DFT results

- aqueous oxidation of the Si-Sb bond of SiH2(OH)-SbH2 (a cluster model of antimony-doped silicon) by HO2⁻, 3 further explicit waters, etchant at 1 mol/L, multistep oxidation: LC-ωPBE-D3(BJ)/SMD//B3LYP-D4 (remark: this method missed its lab check; the change with temperature is unreliable) decadic logarithm of the Eyring–Polanyi rate per bond in s⁻¹ at 80 °C with etchant at 1 mol dm⁻³ 5.5
- the aqueous cleavage of the Si-O bond of Si(OH)3-OSi(OH)3 (a cluster model of SiO2) by acid hydrolysis with H3O⁺, 3 further explicit waters, etchant at 1 mol/L, associative path: DLPNO-CCSD(T)/CBS//B3LYP-D4 plus ωB97M-V/SMD solvation (remark: this method missed its lab check; the change with temperature is unreliable; probably too high, as the hydronium must stay beside the bond) decadic logarithm of the Eyring–Polanyi rate per bond in s⁻¹ at 80 °C with etchant at 1 mol dm⁻³ -2.9, decadic logarithm of the Eyring–Polanyi rate per bond in s⁻¹ at 160 °C with etchant at 1 mol dm⁻³ -1.9
- H2SO4-facilitated water attack on cluster-modeled SiO2 (Si(OH)3-OSi(OH)3) with Si-O bond rupture in an aqueous medium, 3 further explicit waters, etchant at 1 mol/L, its parts already together, associative path: r2SCAN-D4/SMD//B3LYP-D4 (remark: this method missed its lab check; the change with temperature is unreliable) lg(k/s⁻¹) per bond from Eyring theory at 80 °C and c(preassociated etchant) = 1 mol/L 1.1, lg(k/s⁻¹) per bond from Eyring theory at 160 °C and c(preassociated etchant) = 1 mol/L 1.4
- the aqueous cleavage of the Ge-Ge bond of Ge(GeH3)2(OH)-GeH3 (a cluster model of germanium) by water, 3 further explicit waters, in pure water, direct path with no adduct: r2SCAN-D4/SMD//B3LYP-D4 (remark: this method missed its lab check; the change with temperature is unreliable; rough, as its top isn't a saddle; ωB97M-V's barriers for Ge and SiGe are far above those from measured etch rates) log10 of the Eyring rate constant per bond (s⁻¹) in pure water at 80 °C -9.5, log10 of the Eyring rate constant per bond (s⁻¹) in pure water at 160 °C -6.9